Calculated properties

We ran PBE+D3(BJ) on an Au atom occupying a Cu lattice site (AuCu) in tolbachite (cupric chloride) (with 25% gold) (remark: doubtful: the moment doesn't fit the electron count, so bands are partly filled on this k-mesh) and found that its net spin magnetization integrated over the cell is 2.706 μB and its largest atomic spin magnetic moment is 0.462 μB.